Calculated properties

α-cristobalite SiO$_2$(101) surface with 4.9 single silanol groups per nm², band of the Si-O stretch of O bonded to Hf and Si (mixed with the rock of CH3 bonded to C; one mode per cell) at the reacting site after the step O-HfCl3* + iPrOH → O-HfCl2(OiPr)* + HCl (earlier: HfCl4 binds at O-H and loses Cl as HCl), A$_{cell}$ = 1.6 nm² by r2SCAN+rVV10 (remark: not checked against measurements; the product may have lower forms) → out-of-plane IR intensity per cell 99 km/mol